Calculated properties

formula & symmetry & method & volume [Å³/atom] \\
\hline
O7SnV2 & Pa-3 & r²SCAN+rVV10 & 16.7 \\
AlGa24In7N32 & P-43m & r²SCANh & 12.1 \\